[hybrid DFT (HSE06)] Al2SbBi [I-42d], (110) facet, 4.4 Å slab: mean nearest-neighbour distance = 2.648 angstrom, film thickness t from the outermost nuclear positions = 2.981 angstrom, minimum nearest-neighbour distance = 2.614 angstrom